r2SCAN predicts that La2CoGa2 (space group C2/m) has a mean Bader basin volume (La) of 24.9 Å³, a mean Bader basin volume (Co) of 17.6 Å³ and a mean Bader basin volume (Ga) of 23.5 Å³. r2SCAN+rVV10 gives C28H22Cl2CuN6O2S2 (space group P-1) a mean Bader basin volume (Cl) of 33.3 Å³.